At the r²SCAN on HSE06 geometries level, S on Si's site next to interstitial C in diamond cubic Si (Fd-3m) (charge +1, spin 1/2, about Cs symmetry, nucleus: Si with 4 Si at 2.35 to 2.36 Å, 3.37 Å from the atom with the most spin, mean of 2 alike) (remark: the isotropic part lacks core polarization) shows an isotropic part of the ²⁹Si hyperfine tensor of -19.5 MHz and a b(²⁹Si) (A∥ = a + 2b) of -4.68 MHz.